Formula, Case, Theory, Remark, Nuclear quadrupole interaction constant C_Q(¹¹⁵In) [MHz], Quadrupolar asymmetry parameter ηQ
amorphous InGaZnO₄, "In atom (bonded to 5 O and 1 H; to 6 O without the defect; 2.21 Å from the defect) at an O vacancy holding one H (charge +1; as H on metal; the missing O was bonded to 3 In and 1 Zn; nearest metals In at 2.1 Å, In at 2.3 Å, In at 2.4 Å, Zn at 2.4 Å and Zn at 3.0 Å)", r2SCAN meta-GGA, "such values missed their lab check, which had only other elements; a learned potential made the glass", 211, 0.52